Relaxed structures from a DFT study of these cases:
- an N dangling bond (backed by two Si) with Se in place of the N near the interface of Si3N4 on the polar faces of Al0.25Ga0.75N
- an N dangling bond (backed by two Si) near the interface of Si3N4 on the polar faces of Al0.25Ga0.75N

They can include metastable forms and reference structures, such as a clean host or a free molecule. Learned potentials proposed many of the starting structures, and made any amorphous part.

A periodic cell (Al20Ga55H20N145SeSi50, charge +2), relaxed in r2SCAN:
291
Lattice="11.4786 0 0 -0.4415 11.4701 0 -0.3003 -0.2072 23.7841" pbc="T T T"
H 7.272 10.314 0.018
N 10.2 1.203 0.468
N 0.045 6.636 0.539
N 9.177 4.411 0.682
N 6.991 1.984 0.775
N 3.834 2.718 0.834
N 0.75 3.525 0.839
N 6.087 5.029 0.768
N 2.129 8.903 0.833
N 10.566 9.684 0.814
N 4.304 11.085 0.777
N 8.303 7.372 0.919
N 5.244 8.046 0.905
N 1.64 0.425 0.957
N 3.098 5.808 0.961
N 7.469 10.425 1.001
Ga 8.74 2.501 1.246
Ga 10.137 7.864 1.333
Al 9.25 10.97 1.31
Ga 6.542 0.282 1.425
Ga 3.373 0.9 1.446
Al 0.396 1.689 1.358
Ga 5.693 3.19 1.403
Ga 10.951 4.875 1.405
Ga 7.836 5.574 1.449
Ga 1.784 7.062 1.381
Al 0.839 10.183 1.411
Ga 2.575 4.088 1.462
Al 4.774 6.277 1.452
Ga 6.988 8.636 1.544
Ga 3.905 9.334 1.496
N 8.793 2.517 3.249
N 9.231 10.941 3.227
N 0.363 1.756 3.269
N 10.968 4.848 3.313
N 10.106 7.846 3.288
N 0.865 10.083 3.318
N 6.529 0.211 3.369
N 3.491 0.959 3.385
N 5.664 3.323 3.356
N 2.579 4.063 3.403
N 7.826 5.55 3.368
N 4.822 6.331 3.368
N 1.74 7.116 3.368
N 6.95 8.616 3.449
N 3.899 9.326 3.418
Ga 1.686 0.449 3.928
Ga 10.099 1.243 3.94
Ga 7.001 2.016 3.932
Al 3.043 5.833 3.932
Ga 10.549 9.654 3.926
Ga 3.906 2.758 3.99
Ga 0.806 3.52 3.967
Ga 9.203 4.289 3.951
Al 6.089 5.059 3.973
Ga -0.032 6.612 3.99
Ga 8.335 7.346 3.974
Al 5.218 8.083 4.011
Al 2.141 8.863 3.996
Ga 7.459 10.438 3.965
Ga 4.348 11.147 4.034
N 1.698 0.464 5.897
N 10.103 1.231 5.893
N 6.992 1.962 5.902
N 3.896 2.754 5.931
N 0.78 3.545 5.921
N 9.257 4.303 5.901
N 6.108 5.047 5.858
N 2.999 5.847 5.852
N -0.025 6.561 5.939
N 8.341 7.364 5.91
N 5.192 8.133 5.889
N 2.166 8.855 5.898
N 10.543 9.656 5.877
N 7.427 10.46 5.917
N 4.371 11.134 5.986
Al 6.551 0.216 6.526
Ga 8.767 2.501 6.507
Ga 5.672 3.262 6.527
Ga 2.572 4.055 6.524
Al 10.987 4.805 6.518
Ga 7.878 5.561 6.49
Ga 4.776 6.325 6.513
Al 1.723 7.099 6.493
Ga 10.12 7.877 6.523
Ga 6.979 8.648 6.491
Al 3.895 9.369 6.521
Ga 0.836 10.149 6.55
Ga 9.217 10.919 6.533
Ga 3.457 0.967 6.564
Ga 0.39 1.74 6.558
N 6.541 0.218 8.434
N 10.998 4.793 8.418
N 7.832 5.559 8.43
N 1.728 7.098 8.386
N 6.946 8.63 8.436
N 3.925 9.333 8.415
N 3.428 1.005 8.536
N 0.426 1.703 8.537
N 8.764 2.503 8.454
N 5.633 3.286 8.489
N 2.615 4.01 8.49
N 4.827 6.321 8.473
N 10.118 7.914 8.468
N 0.855 10.199 8.529
N 9.221 10.917 8.488
Ga 9.206 4.314 9.011
Al 6.107 5.037 9.029
Ga -0.036 6.604 9.025
Ga 8.322 7.373 8.988
Al 5.226 8.094 9.02
Ga 10.096 1.236 9.1
Ga 6.984 2.002 9.076
Al 3.904 2.762 9.098
Ga 0.845 3.521 9.127
Ga 3.024 5.819 9.085
Ga 2.157 8.859 9.109
Ga 7.437 10.408 9.063
Ga 4.316 11.135 9.053
Al 1.725 0.458 9.174
Ga 10.567 9.695 9.177
N 9.197 4.315 10.945
N 6.127 5.008 10.924
N 8.351 7.406 10.899
N 5.215 8.09 10.912
N 3.909 2.77 11.014
N 2.969 5.843 11.043
N -0.019 6.637 10.96
N 7.444 10.411 11.027
N 4.271 11.049 11.012
N 1.708 0.465 11.126
N 10.079 1.295 11.052
N 7.043 1.984 11.057
N 0.819 3.502 11.141
N 2.182 8.803 11.082
N 10.571 9.757 11.206
Al 8.79 2.576 11.547
Ga 10.964 4.866 11.519
Ga 7.861 5.643 11.505
Ga 4.79 6.277 11.542
Ga 6.985 8.604 11.547
Ga 6.489 0.166 11.553
Ga 5.685 3.244 11.621
Ga 10.101 7.907 11.589
Al 3.929 9.262 11.601
Ga 3.506 0.975 11.679
Al 0.355 1.716 11.661
Al 1.669 7.07 11.674
Ga 9.142 11.021 11.732
Ga 2.603 4.064 11.769
Ga 0.949 10.113 11.863
H 0.215 1.55 13.244
H 3.936 1.181 13.322
N 6.114 -0.024 13.387
N 8.957 2.943 13.37
N 8.072 5.811 13.411
N 5.013 6.107 13.449
N 6.971 8.306 13.447
N 10.762 5.194 13.494
N 9.989 7.819 13.491
N 1.387 7.132 13.556
N 4.052 8.681 13.557
N 5.566 3.153 13.715
N 2.945 4.277 13.668
N 9.019 -0.018 13.795
N 1.58 9.815 13.811
H -0.047 4.522 13.891
Si 9.109 4.58 13.86
H 6.535 3.378 13.967
Si 8.386 7.44 13.995
Si 5.487 7.624 14.041
H 4.244 9.613 13.959
Si -0.223 6.847 14.127
Si 4.566 4.653 14.21
H 0.407 2.663 14.3
Si 2.382 8.328 14.315
H 9.326 10.961 14.338
Si 5.497 1.306 14.357
Si 8.826 1.696 14.532
Si 6.952 11.148 14.471
N 0.521 3.385 15.031
N 7.218 1.368 15.066
Si 2.151 3.912 15.136
Si 0.897 10.584 15.102
N 1.52 0.793 15.353
N 10.67 10.623 15.52
N 4.631 0.448 15.746
N 10.084 1.801 15.745
N 3.34 2.742 15.705
N 8.456 7.86 15.709
N 5.686 7.647 15.754
N 6.574 10.171 15.788
N 4.708 4.832 15.941
N -0.402 6.781 15.875
Se 8.49 4.357 16.01
N 2.804 8.034 16.009
Si -0.102 0.78 16.113
Si 3.008 1.165 16.13
Si 10.613 3.4 16.078
N 1.948 5.262 16.253
Si 7.028 8.585 16.3
Si 4.371 7.922 16.75
N 1.282 10.016 16.747
Si 4.535 3.342 16.827
Si 9.785 7.57 16.756
Si 5.255 10.867 16.765
H 6.411 2.052 16.911
Si 0.497 5.767 17.008
Si 3.449 5.397 17.057
Si -0.37 10.187 17.145
N 4.237 9.573 17.376
N 11.075 4.228 17.473
Si 2.505 9.162 17.455
N 5.683 2.352 17.564
N -0.149 0.312 17.846
N 2.581 1.349 17.778
H 6.804 6.07 17.755
N 10.288 8.914 17.792
N 6.836 0.124 18.021
N 3.49 3.998 18.044
N 9.409 6.463 17.998
N 4.057 6.7 17.957
N 7.084 8.769 18.012
H 2.001 0.622 18.172
N 0.618 6.757 18.441
H 8.713 2.161 18.593
Si 7.937 6.002 18.688
Si 7.363 10.368 18.732
Si 2.673 2.723 18.79
Si 10.066 3.897 18.937
Si 5.894 1.278 19.011
N 9.658 2.218 18.963
N 8.374 4.443 19.243
N 2.112 8.852 19.19
Si 10.365 0.69 19.27
Si 10.599 6.522 19.253
N 8.973 10.683 19.351
Si 10.102 9.314 19.485
Si 6.507 8.138 19.58
Si 4.286 6.281 19.682
N 4.975 -0.074 19.81
N 1.313 3.027 19.83
Si 1.622 7.27 19.79
N 3.84 2.288 19.948
N 10.962 4.983 19.94
N 5.433 4.907 20.013
N 2.576 5.862 20.136
N 7.511 6.886 20.133
N 4.899 7.927 20.125
N 6.406 2.48 20.22
N 9.899 7.785 20.185
N 6.644 9.765 20.176
Si 7.116 4.043 20.316
N 2.14 0.32 20.356
N -0.032 9.889 20.447
Si 1.719 10.066 20.433
Si 1.153 4.654 20.485
Si 4.896 3.374 20.606
Si 3.774 0.737 20.65
Si 4.782 9.738 20.663
Si 1.123 1.592 20.913
N 10.985 0.934 20.992
H -0.398 10.693 20.977
N 0.685 7.363 21.393
Si 8.695 7.385 21.356
H 0.172 8.245 21.375
N 3.133 9.877 21.533
Si 7.261 10.115 21.777
N 8.361 0.301 22.009
N 7.344 4.322 22.046
N 0.788 4.832 22.194
N 9.55 6.032 22.218
N 8.218 8.772 22.187
N 4.071 0.944 22.326
N 4.499 3.65 22.259
N 5.529 10.152 22.261
H 7.561 0.843 22.361
Si 9.805 1.262 22.378
N 1.664 2.29 22.399
N 10.11 3.043 22.372
H 5.462 6.139 22.391
Si -0.162 6.239 22.514
Si 8.956 4.406 22.698
Si 5.758 4.752 22.803
Si 4.049 10.832 22.817
Si 3.423 2.412 22.901
Si 0.369 3.351 22.902
H 1.908 8.675 23.597
H 10.209 9.453 23.574
H 7.939 7.318 23.694
H 4.975 7.9 23.668

A periodic cell (Al20Ga55H20N145SeSi50, charge +3, net moment 1 μB), relaxed in r2SCAN:
291
Lattice="11.4786 0 0 -0.4415 11.4701 0 -0.3003 -0.2072 23.7841" pbc="T T T"
H 7.262 10.323 0.014
N 10.195 1.202 0.467
N 0.037 6.634 0.538
N 9.175 4.406 0.679
N 6.987 1.983 0.766
N 3.833 2.716 0.826
N 0.746 3.519 0.839
N 6.085 5.025 0.759
N 2.128 8.905 0.828
N 10.562 9.683 0.813
N 4.304 11.082 0.772
N 1.637 0.421 0.928
N 8.294 7.37 0.916
N 5.24 8.048 0.89
N 3.078 5.799 1.049
N 7.464 10.427 0.997
Ga 8.737 2.491 1.246
Ga 10.121 7.872 1.334
Al 9.246 10.97 1.309
Ga 6.538 0.284 1.425
Ga 3.359 0.883 1.438
Al 0.395 1.666 1.354
Ga 5.694 3.182 1.403
Ga 10.941 4.865 1.409
Ga 7.842 5.569 1.447
Ga 1.719 7.111 1.404
Al 0.833 10.2 1.409
Ga 2.545 4.002 1.482
Al 4.84 6.291 1.457
Ga 6.99 8.644 1.543
Ga 3.906 9.342 1.497
N 8.791 2.516 3.247
N 9.229 10.939 3.224
N 0.364 1.757 3.266
N 10.965 4.847 3.311
N 10.105 7.844 3.285
N 0.865 10.077 3.315
N 6.527 0.21 3.367
N 3.49 0.96 3.379
N 5.661 3.321 3.352
N 2.58 4.073 3.398
N 7.82 5.549 3.362
N 4.803 6.326 3.35
N 1.747 7.106 3.359
N 6.944 8.613 3.445
N 3.896 9.326 3.414
Ga 1.686 0.447 3.927
Ga 10.099 1.242 3.94
Ga 7.002 2.013 3.935
Ga 10.548 9.655 3.928
Ga 3.913 2.748 3.995
Ga 0.794 3.516 3.974
Ga 9.197 4.285 3.953
Al 6.089 5.051 3.973
Al 3.04 5.83 3.969
Ga -0.044 6.608 3.995
Ga 8.332 7.346 3.975
Al 5.213 8.092 4.013
Al 2.142 8.87 4
Ga 7.457 10.439 3.967
Ga 4.347 11.152 4.037
N 1.701 0.463 5.896
N 10.104 1.232 5.889
N 6.99 1.964 5.902
N 3.894 2.755 5.931
N 0.782 3.547 5.918
N 9.256 4.306 5.896
N 6.104 5.052 5.851
N 2.998 5.847 5.863
N -0.022 6.563 5.934
N 8.341 7.365 5.906
N 5.19 8.132 5.886
N 2.167 8.852 5.896
N 10.544 9.656 5.875
N 7.426 10.461 5.915
N 4.371 11.134 5.987
Al 6.552 0.217 6.529
Ga 8.769 2.503 6.505
Ga 5.671 3.266 6.527
Ga 2.571 4.051 6.537
Al 10.988 4.807 6.518
Ga 7.877 5.564 6.49
Ga 4.778 6.328 6.524
Al 1.721 7.102 6.505
Ga 10.119 7.879 6.525
Ga 6.979 8.648 6.493
Al 3.896 9.37 6.526
Ga 9.218 10.919 6.532
Ga 3.458 0.966 6.571
Ga 0.391 1.739 6.559
Ga 0.835 10.149 6.552
N 6.544 0.221 8.439
N 8.769 2.508 8.448
N 11.003 4.796 8.413
N 7.832 5.563 8.425
N 1.728 7.101 8.39
N 6.947 8.632 8.435
N 3.927 9.337 8.421
N 3.435 1.004 8.548
N 0.43 1.705 8.533
N 5.633 3.293 8.484
N 2.616 4.01 8.495
N 4.827 6.325 8.475
N 10.12 7.914 8.465
N 0.858 10.199 8.528
N 9.225 10.916 8.484
Ga 9.21 4.321 9.007
Al 6.109 5.043 9.034
Ga -0.036 6.604 9.031
Ga 8.324 7.375 8.991
Al 5.229 8.096 9.027
Ga 10.098 1.236 9.094
Ga 6.989 2.015 9.064
Al 3.908 2.768 9.102
Ga 0.844 3.523 9.134
Ga 3.024 5.821 9.092
Ga 2.158 8.86 9.116
Ga 7.444 10.407 9.059
Ga 4.324 11.133 9.059
Al 1.723 0.459 9.171
Ga 10.57 9.693 9.177
N 9.201 4.325 10.934
N 6.129 5.016 10.924
N 8.354 7.413 10.899
N 5.218 8.095 10.916
N 10.083 1.294 11.043
N 7.05 2.006 11.04
N 3.917 2.774 11.021
N 2.969 5.845 11.041
N -0.017 6.638 10.962
N 7.45 10.415 11.027
N 4.291 11.053 11.046
N 1.712 0.465 11.13
N 0.818 3.503 11.142
N 2.186 8.806 11.085
N 10.578 9.757 11.202
Ga 6.521 0.198 11.518
Al 8.802 2.586 11.528
Ga 10.963 4.869 11.528
Ga 7.865 5.649 11.511
Ga 4.789 6.28 11.547
Ga 3.506 0.983 11.632
Ga 5.694 3.261 11.631
Ga 10.104 7.907 11.598
Ga 6.989 8.605 11.551
Al 3.93 9.254 11.612
Al 0.353 1.719 11.664
Al 1.67 7.069 11.678
Ga 9.155 11.018 11.721
Ga 2.597 4.071 11.782
Ga 0.952 10.109 11.872
H 0.203 1.533 13.242
N 8.964 2.942 13.345
N 6.185 0.09 13.384
H 3.984 1.212 13.366
N 8.071 5.816 13.409
N 5.001 6.121 13.449
N 10.756 5.191 13.5
N 9.996 7.831 13.498
N 6.976 8.323 13.455
N 1.385 7.136 13.555
N 4.059 8.695 13.565
N 5.56 3.172 13.714
N 2.934 4.271 13.662
N 9.029 -0.028 13.797
N 1.59 9.822 13.809
H -0.051 4.522 13.898
Si 9.094 4.579 13.865
H 6.525 3.39 13.987
Si 8.394 7.438 13.992
Si 5.491 7.624 14.043
H 4.222 9.613 14.004
Si -0.225 6.847 14.126
Si 4.546 4.668 14.202
Si 5.376 1.341 14.346
H 0.39 2.659 14.306
Si 2.378 8.325 14.317
H 9.347 10.958 14.335
Si 8.853 1.699 14.495
Si 6.976 11.117 14.487
N 7.203 1.349 15.013
N 0.514 3.373 15.042
Si 2.154 3.893 15.124
Si 0.898 10.588 15.096
N 1.514 0.796 15.351
N 10.67 10.624 15.516
N 4.617 0.421 15.744
N 10.071 1.797 15.741
N 3.358 2.719 15.697
N 8.461 7.856 15.713
N 5.688 7.641 15.758
N 6.562 10.16 15.789
N 4.698 4.831 15.938
N -0.401 6.773 15.876
Se 8.463 4.325 16.003
N 2.802 8.035 16.009
Si -0.104 0.785 16.108
Si 2.994 1.159 16.146
Si 10.594 3.408 16.082
N 1.946 5.247 16.241
Si 7.031 8.57 16.302
Si 4.368 7.917 16.748
N 1.285 10.023 16.744
Si 4.527 3.34 16.824
Si 9.793 7.565 16.751
Si 5.243 10.856 16.77
H 6.403 2.052 16.917
Si 3.44 5.392 17.049
Si 0.502 5.749 16.997
Si -0.367 10.19 17.137
Si 2.508 9.162 17.443
N 4.242 9.564 17.387
N 11.079 4.221 17.481
N 5.675 2.349 17.565
N -0.156 0.312 17.843
N 2.568 1.345 17.788
H 6.806 6.078 17.763
N 10.297 8.912 17.79
N 6.839 0.126 18.011
N 3.488 3.998 18.047
N 9.422 6.475 18.016
N 4.048 6.695 17.957
N 7.094 8.771 18.012
H 2.001 0.616 18.194
N 0.63 6.743 18.434
H 8.716 2.162 18.591
Si 7.948 5.993 18.683
Si 7.364 10.373 18.727
Si 2.669 2.725 18.787
Si 10.078 3.891 18.938
Si 5.895 1.274 19.006
N 9.657 2.216 18.972
N 8.382 4.441 19.249
N 2.11 8.852 19.186
Si 10.367 0.692 19.269
Si 10.622 6.502 19.251
N 8.973 10.683 19.35
Si 10.104 9.327 19.466
Si 6.513 8.146 19.573
Si 4.294 6.277 19.673
N 4.974 -0.079 19.807
N 1.312 3.026 19.835
Si 1.633 7.267 19.766
N 3.833 2.289 19.952
N 5.445 4.909 20.018
N 10.967 4.976 19.958
N 7.541 6.906 20.129
N 4.912 7.918 20.125
N 6.403 2.472 20.222
N 2.583 5.868 20.154
N 9.9 7.78 20.181
N 6.647 9.769 20.174
Si 7.121 4.028 20.31
N 2.138 0.312 20.363
Si 1.724 10.06 20.434
Si 1.165 4.651 20.49
N -0.038 9.874 20.454
Si 3.774 0.736 20.644
Si 4.896 3.373 20.599
Si 4.784 9.735 20.658
Si 1.125 1.588 20.913
N 10.987 0.928 20.995
H -0.407 10.671 20.995
N 0.643 7.355 21.367
Si 8.69 7.384 21.379
H 0.174 8.262 21.376
N 3.134 9.862 21.534
Si 7.262 10.117 21.775
N 8.362 0.301 22.007
N 7.348 4.315 22.043
N 0.806 4.842 22.213
N 9.545 6.03 22.225
N 8.225 8.776 22.193
H 7.56 0.846 22.349
N 4.074 0.939 22.321
N 4.493 3.655 22.257
N 5.53 10.144 22.261
Si 9.807 1.256 22.376
N 1.667 2.295 22.396
N 10.119 3.044 22.373
H 5.467 6.137 22.392
Si -0.176 6.234 22.51
Si 8.957 4.397 22.697
Si 5.767 4.744 22.789
Si 4.05 10.826 22.811
Si 3.422 2.404 22.889
Si 0.371 3.347 22.898
H 1.905 8.69 23.591
H 10.205 9.456 23.573
H 7.929 7.32 23.691
H 4.985 7.919 23.655

A periodic cell (Al20Ga55H20N145SeSi50, charge +3, net moment 1 μB), relaxed in r2SCAN:
291
Lattice="11.4786 0 0 -0.4415 11.4701 0 -0.3003 -0.2072 23.7841" pbc="T T T"
H 7.265 10.319 0.016
N 10.195 1.204 0.469
N 0.04 6.633 0.541
N 9.176 4.407 0.68
N 6.988 1.984 0.772
N 3.832 2.719 0.829
N 0.746 3.52 0.838
N 6.085 5.027 0.762
N 2.129 8.905 0.827
N 10.562 9.683 0.811
N 4.303 11.086 0.773
N 1.637 0.423 0.934
N 8.295 7.37 0.912
N 5.241 8.049 0.891
N 7.464 10.428 1
N 3.078 5.8 1.053
Ga 8.74 2.494 1.24
Ga 10.123 7.869 1.326
Al 9.247 10.969 1.304
Ga 6.538 0.283 1.422
Ga 3.359 0.885 1.437
Al 0.394 1.668 1.352
Ga 5.694 3.184 1.402
Ga 10.942 4.869 1.404
Ga 7.845 5.571 1.444
Ga 1.718 7.112 1.402
Al 0.834 10.198 1.404
Ga 2.543 4.004 1.482
Al 4.84 6.292 1.457
Ga 6.992 8.643 1.538
Ga 3.905 9.344 1.492
N 8.791 2.514 3.247
N 9.23 10.937 3.224
N 0.363 1.755 3.267
N 10.966 4.844 3.311
N 10.106 7.841 3.283
N 0.865 10.074 3.314
N 6.527 0.207 3.368
N 3.49 0.958 3.381
N 5.661 3.319 3.355
N 2.58 4.071 3.401
N 7.82 5.547 3.363
N 4.803 6.324 3.353
N 1.748 7.103 3.361
N 6.944 8.61 3.444
N 3.897 9.324 3.413
Ga 1.686 0.444 3.921
Ga 10.099 1.239 3.936
Ga 7.003 2.01 3.93
Ga 9.198 4.283 3.949
Ga 10.549 9.651 3.922
Ga 3.912 2.746 3.994
Ga 0.793 3.514 3.971
Al 6.089 5.049 3.971
Al 3.04 5.828 3.968
Ga -0.043 6.605 3.991
Ga 8.333 7.344 3.971
Al 5.214 8.089 4.01
Al 2.142 8.867 3.997
Ga 7.458 10.436 3.962
Ga 4.347 11.148 4.033
N 1.701 0.457 5.895
N 10.105 1.227 5.889
N 6.99 1.959 5.902
N 3.894 2.75 5.934
N 0.783 3.542 5.921
N 9.257 4.3 5.897
N 6.104 5.047 5.853
N 2.999 5.841 5.866
N -0.022 6.558 5.935
N 8.341 7.36 5.905
N 5.19 8.125 5.886
N 2.167 8.846 5.897
N 10.545 9.65 5.874
N 7.426 10.455 5.914
N 4.371 11.128 5.988
Al 6.553 0.211 6.523
Ga 8.769 2.497 6.501
Ga 5.672 3.26 6.524
Ga 2.571 4.045 6.535
Al 10.988 4.801 6.515
Ga 7.878 5.559 6.486
Ga 4.779 6.322 6.522
Al 1.721 7.096 6.503
Ga 10.12 7.874 6.521
Ga 6.98 8.642 6.488
Al 3.896 9.364 6.522
Ga 0.835 10.144 6.547
Ga 9.219 10.913 6.527
Ga 3.458 0.959 6.566
Ga 0.391 1.733 6.554
N 6.545 0.212 8.436
N 8.769 2.499 8.447
N 11.003 4.788 8.413
N 7.831 5.554 8.424
N 1.73 7.091 8.394
N 6.946 8.622 8.433
N 3.927 9.327 8.42
N 3.435 0.996 8.547
N 0.431 1.697 8.534
N 5.633 3.284 8.487
N 2.616 4.001 8.5
N 4.826 6.315 8.479
N 10.12 7.905 8.465
N 0.859 10.191 8.528
N 9.227 10.908 8.481
Ga 9.209 4.313 9.002
Al 6.111 5.034 9.031
Ga -0.037 6.596 9.03
Ga 8.324 7.367 8.987
Al 5.23 8.088 9.023
Ga 10.1 1.226 9.09
Ga 6.99 2.003 9.059
Al 3.909 2.757 9.097
Ga 0.84 3.514 9.128
Ga 3.025 5.812 9.09
Ga 2.158 8.852 9.113
Ga 7.446 10.397 9.052
Ga 4.324 11.124 9.052
Al 1.724 0.45 9.17
Ga 10.57 9.684 9.173
N 9.201 4.315 10.93
N 6.13 5.006 10.928
N 8.354 7.402 10.896
N 5.217 8.082 10.916
N 10.086 1.283 11.04
N 7.048 1.99 11.04
N 3.919 2.761 11.028
N -0.018 6.628 10.963
N 7.455 10.401 11.02
N 4.291 11.039 11.037
N 1.714 0.454 11.133
N 0.818 3.494 11.146
N 2.971 5.829 11.056
N 2.185 8.792 11.086
N 10.579 9.746 11.201
Ga 6.522 0.176 11.512
Al 8.804 2.574 11.522
Ga 10.957 4.86 11.531
Ga 7.87 5.64 11.51
Ga 4.794 6.271 11.544
Ga 6.991 8.596 11.547
Ga 3.512 0.962 11.638
Ga 5.701 3.248 11.621
Ga 10.103 7.898 11.596
Al 3.929 9.244 11.608
Al 0.353 1.708 11.664
Al 1.666 7.059 11.678
Ga 9.156 11.008 11.722
Ga 2.6 4.048 11.753
Ga 0.949 10.097 11.87
H 0.212 1.545 13.245
H 4.009 1.2 13.35
N 8.962 2.931 13.333
N 6.19 0.039 13.373
N 8.059 5.808 13.413
N 6.972 8.312 13.45
N 10.74 5.185 13.501
N 4.988 6.113 13.456
N 9.993 7.82 13.495
N 1.391 7.102 13.564
N 4.053 8.682 13.563
N 5.572 3.161 13.731
N 2.959 4.247 13.697
N 9.042 -0.037 13.793
N 1.575 9.794 13.813
H -0.073 4.512 13.9
Si 9.079 4.564 13.87
H 6.543 3.377 13.986
Si 8.391 7.431 14
Si 5.488 7.629 14.048
H 4.217 9.603 13.997
Si -0.235 6.836 14.136
Si 4.598 4.66 14.234
Si 5.441 1.31 14.335
H 0.397 2.671 14.312
Si 2.377 8.31 14.327
H 9.361 10.954 14.335
Si 8.858 1.696 14.495
Si 6.991 11.098 14.477
N 7.214 1.338 15.002
N 0.5 3.392 15.044
Si 0.896 10.572 15.105
Si 2.11 3.937 15.177
N 1.524 0.787 15.337
N 10.673 10.62 15.523
N 4.628 0.454 15.729
N 10.084 1.793 15.728
N 3.31 2.768 15.716
N 8.458 7.857 15.713
N 5.685 7.644 15.758
N 6.566 10.159 15.79
N -0.405 6.78 15.88
Se 8.436 4.283 15.997
N 4.716 4.838 15.954
N 2.805 8.03 16.014
Si -0.101 0.778 16.11
Si 3.002 1.161 16.12
Si 10.576 3.407 16.096
N 1.942 5.281 16.263
Si 7.032 8.569 16.314
N 1.286 10.02 16.749
Si 4.545 3.357 16.842
Si 9.785 7.57 16.767
Si 4.371 7.931 16.754
Si 5.256 10.868 16.776
H 6.417 2.065 16.925
Si 0.481 5.771 17.027
Si 3.443 5.413 17.067
Si -0.369 10.188 17.154
N 4.236 9.582 17.372
N 11.079 4.226 17.48
Si 2.503 9.163 17.462
N 5.675 2.348 17.561
N -0.14 0.323 17.841
N 2.583 1.361 17.766
H 6.811 6.069 17.75
N 10.291 8.916 17.8
N 6.843 0.131 18.013
N 3.484 3.999 18.037
N 9.417 6.459 18
N 4.062 6.708 17.963
N 7.083 8.771 18.017
H 1.959 0.651 18.13
N 0.616 6.761 18.454
H 8.679 2.18 18.727
Si 7.945 6.004 18.683
Si 7.37 10.371 18.735
Si 2.669 2.726 18.796
Si 10.07 3.908 18.941
Si 5.899 1.276 19.018
N 9.666 2.226 18.957
N 8.376 4.444 19.246
N 2.118 8.855 19.193
Si 10.367 0.695 19.266
Si 10.586 6.538 19.265
N 8.978 10.69 19.349
Si 10.108 9.311 19.501
Si 6.513 8.136 19.589
Si 4.29 6.292 19.691
N 4.981 -0.07 19.806
N 1.312 3.034 19.829
Si 1.622 7.277 19.801
N 3.842 2.292 19.945
N 5.43 4.909 20.016
N 10.962 4.994 19.954
N 2.581 5.865 20.137
N 7.508 6.878 20.132
N 4.901 7.933 20.133
N 6.409 2.485 20.22
N 9.911 7.796 20.208
N 6.646 9.769 20.177
N 2.145 0.332 20.346
Si 7.115 4.053 20.312
N -0.022 9.902 20.444
Si 1.72 10.075 20.43
Si 1.154 4.663 20.483
Si 3.777 0.738 20.647
Si 4.898 3.375 20.606
Si 4.785 9.74 20.664
Si 1.126 1.596 20.91
N 10.989 0.939 20.993
H -0.384 10.709 20.971
Si 8.698 7.394 21.35
N 0.716 7.375 21.42
H 0.184 8.246 21.384
N 3.136 9.889 21.529
Si 7.263 10.113 21.779
N 8.364 0.303 22.007
N 7.347 4.324 22.047
N 0.809 4.843 22.209
N 9.554 6.035 22.224
N 8.207 8.768 22.197
H 7.562 0.848 22.348
N 4.077 0.95 22.323
N 4.493 3.659 22.262
N 5.53 10.154 22.264
Si 9.808 1.261 22.372
N 1.668 2.299 22.395
N 10.118 3.047 22.375
H 5.459 6.141 22.396
Si -0.16 6.249 22.501
Si 8.962 4.41 22.693
Si 5.768 4.75 22.792
Si 4.05 10.835 22.809
Si 3.42 2.41 22.891
Si 0.369 3.351 22.894
H 1.897 8.68 23.589
H 10.205 9.454 23.57
H 7.934 7.325 23.686
H 4.986 7.918 23.655
